When the Mo_V defect in cubic CaPd3V4O12 (calcium palladium vanadium oxide) in Im-3, cubic (1 of 8 replaced) is calculated with PBEsol (remark: doubtful), the substitution energy is 1.44 eV.
We ran HSE06 on Ba substituting for Hf in cubic Hf3N4 in I-43d (1 in 12) and found that its substitution energy is 6.42 eV.
We ran HSE06 on the Zr_Y defect in tetragonal YCu2BiO2Se2 in P4mm, tetragonal (1 of 4 replaced) (remark: doubtful: it includes the strain energy of another functional's geometry) and found that its substitution energy is 2.36 eV.
When Mo substituting for W in W2C in Pbcn (1 in 16) is calculated with SevenNet-0 (machine-learned potential), the substitution energy is -0.15 eV.
When the Mn_Cr defect in tetragonal intermetallic Nb6MoCr in I4/mmm, tetragonal (1 of 4 replaced) is calculated with PET-OMat-S (machine-learned potential), the substitution energy is -0.38 eV.
When the Al_Ga defect in chalcopyrite silver selenogallate in I-42d, tetragonal (1 of 10 replaced) is calculated with r2SCAN, the substitution energy is -0.79 eV.
We ran r2SCAN+rVV10 on P substituting for C in NaCN4H3O in Pmma (1 in 4) (remark: doubtful: it includes the strain energy of another functional's geometry) and found that its substitution energy is 1.90 eV.
We ran HSE06 on the W_Nb defect in δ′-niobium(III) nitride in P6_3/mmc, hexagonal (1 of 18 replaced) (remark: doubtful: it includes the strain energy of another functional's geometry) and found that its substitution energy is 2.20 eV.
When the C_N defect (site 2 of 2) in triclinic Ga7N2P3As2 in P1, triclinic (1 of 4 replaced) is calculated with HSE06 (remark: doubtful), the substitution energy is 1.90 eV.
When the Na_Mo defect in molybdenum (1 of 32 replaced) is calculated with PBEsol (remark: doubtful), the substitution energy is 3.16 eV.
When the Ga_Cu defect in cubic SrCu3O4 (strontium copper oxide) in Pm-3n, cubic (1 of 12 replaced) is calculated with BEEF-vdW, the substitution energy is -1.75 eV.
When the Mn_Ge defect (6-fold site) in tetragonal trigermanium tetranitride in I4_1/amd, tetragonal (1 of 12 replaced) is calculated with r2SCAN, the substitution energy is -1.15 eV.
We ran SevenNet-l3i5 (machine-learned potential) on Cl substituting for O in SrLa2AlO in P2/m (1 in 6) and found that its substitution energy is 3.43 eV.
When the P_C defect in tetragonal Al2CS in P-4m2, tetragonal (1 of 8 replaced) is calculated with HSE06 (remark: doubtful: it includes the strain energy of another functional's geometry), the substitution energy is -0.59 eV.
We ran r2SCAN+D3(BJ) on the Sn_In defect in trigonal InGa5S6 (indium gallium sulfide) in P3m1, trigonal (1 of 4 replaced) and found that its substitution energy is 1.73 eV.
We ran PET-OMAD-S (machine-learned potential) on the As_S defect (site 4 of 4) in trigonal CdZn5S4Te2 in P3m1, trigonal (1 of 16 replaced) and found that its substitution energy is 2.11 eV.
We ran r2SCAN on In substituting for Ge in alpha-GeTe in R3m (1 in 27) (remark: doubtful) and found that its substitution energy is -0.54 eV.
We ran WC on Ru substituting for Rh in RhCo3Al4 in P4/mmm (1 in 4) (remark: doubtful: it includes the strain energy of another functional's geometry) and found that its substitution energy is 0.69 eV.
We ran r2SCAN on the Ni_Au defect (14-fold site) in monoclinic intermetallic Au8Cu4Bi in C2/m, monoclinic (1 of 16 replaced) and found that its substitution energy is 0.48 eV.
We ran r2SCAN on I substituting for Te (site 4 of 7) in Cd2Hg4ZnTe7 in Cm (1 in 21) (remark: doubtful) and found that its substitution energy is 0.48 eV.
We ran PBEsol on the Si_In defect in wolframite indium orthoniobate (1 of 4 replaced) and found that its substitution energy is -0.45 eV.
We ran r2SCAN+D3(BJ) on the Li_Zn defect in tetragonal intermetallic BaAg2Zn2 in I4/mmm, tetragonal (1 of 10 replaced) and found that its substitution energy is 0.10 eV.
We ran r2SCAN on the Be_Pd defect in tetragonal intermetallic TaPd in P4/nmm, tetragonal (1 of 16 replaced) and found that its substitution energy is 1.16 eV.
We ran rVV10 on the Te_S defect in beta-gallium monosulfide in P6_3/mmc, hexagonal (1 of 16 replaced) and found that its substitution energy is 1.18 eV.
We ran rMS-RPBEl on the Zn_Cu defect in tetragonal intermetallic Au5CuBi in P4/mmm, tetragonal (1 of 4 replaced) (remark: doubtful: it includes the strain energy of another functional's geometry) and found that its substitution energy is -0.42 eV.
We ran vdW-DF3-opt2 on the Ba_Ca defect in hexagonal intermetallic CaNi3Al2 in P6/mmm, hexagonal (1 of 6 replaced) (remark: doubtful: it includes the strain energy of another functional's geometry) and found that its substitution energy is 1.15 eV.
We ran rev-vdW-DF2 on Zn substituting for Al (site 2 of 4) in Al2TeSe in P3m1 (1 in 16) (remark: doubtful) and found that its substitution energy is 0.65 eV.
When the C_N defect (site 2 of 3) in orthorhombic Mg3CrN4 (magnesium chromium nitride) in Pmn2_1, orthorhombic (1 of 16 replaced) is calculated with r2SCAN+rVV10 (remark: doubtful: it includes the strain energy of another functional's geometry), the substitution energy is 4.13 eV.
We ran LDA on the S_O defect in rhombohedral La3GaO (lanthanum gallium oxide) in R-3m, rhombohedral (1 of 7 replaced) (remark: doubtful: it includes the strain energy of another functional's geometry) and found that its substitution energy is 3.59 eV.
We ran PET-OMat-S (machine-learned potential) on Bi substituting for Zr in ZrWN2 in P-6m2 (1 in 8) and found that its substitution energy is 7.79 eV.
When Si substituting for Ga (site 1 of 3) in In3Ga3Al2Sb8 in Cm (1 in 9) is calculated with r2SCAN+rVV10+SOC (remark: doubtful: it includes the strain energy of another functional's geometry), the substitution energy is 1.37 eV.
When the Pt_Pd defect (11-fold site) in hexagonal ZrPd6Si4 (zirconium palladium silicide) in P-6m2, hexagonal (1 of 36 replaced) is calculated with rev-vdW-DF2 (remark: doubtful: it includes the strain energy of another functional's geometry), the substitution energy is -0.19 eV.